Computed values

Formula; Symmetry; System; Functional; Remark; Ionization potential (IP) [eV]; lab value
RbNa2Bi; Pmmn; (010) surface, 10.8 Å film; r2SCAN+rVV10; -; 2.83; -
monoclinic Cd5SSeTe3; Cm; (010) surface plane, film 6.7 angstroms in thickness; HISS; -; 6.23; -
rhombohedral NaCd4As3; R-3m; (11-20) surface plane, film 4.4 angstroms in thickness; r²SCAN; -; 4.61; -
hexagonal MgCuAs; P63mc; (11-20) surface plane, film 8.2 angstroms in thickness; r²SCAN; -; 4.08; -
orthorhombic ytterbium(II) bromide (YbBr2); Pnnm; (010) surface plane, film 10.2 angstroms in thickness; PBEsol; 4f levels left out; 7.36; -
monoclinic BaAgI3; C2/m; (001) surface plane, film 15.2 angstroms in thickness; r²SCAN; -; 5.52; -
CdTe; Pnma; (001) surface, 11.5 Å film; HSE06; -; 5.84; CdTe (phase not stated): ionisation energy 5.78 eV (p-type, quoted as hole affinity)
monoclinic BaSnNb2O8; C2/m; (100) surface plane, film 9.0 angstroms in thickness; HSE06; -; 6.95; -
triclinic CuC2NH2Br; P-1; nanosheet, 1-layer; HISS; -; 5.66; -
orthorhombic CuGeO3; Pmma; sheet, 2 layers; rVV10; not the ground state; 6.37; -
LuInI6; C2; sheet, 2 layers; PBEsol+D3; -; 6.15; -
Ba2PbF6; Immm; (100) surface, 6.4 Å film; LDA; -; 5.72; -